First-principles data

Crystal & Functional & Remark & Work of separation [J/m²] & Work of adhesion (at most twice the metal's surface energy) [J/m²] & Contact angle [degrees] \\
\hline
Ir(001) on HfO2(−111) (baddeleyite structure) & r2SCAN+rVV10 & this method failed a lab check: a work of adhesion's change between two substrates & 1.58 & 1.58 & 124 \\